DFT results

The (010) face of IrIn (space group C2/m) (4.4 Å thick) was studied in PBEsol, where its work function Φ equals 4.65 eV.
A copper atom occupying a tungsten lattice site in WRh3 (space group P63/mmc) (1/6 substitution) was studied in r2SCAN, where its lattice parameter along the a axis equals 5.444 Å, its unit-cell parameter c equals 4.345 Å, its mean dopant-site bond length (CN = 12) equals 2.714 Å and its volume change per atom equals -0.700 %.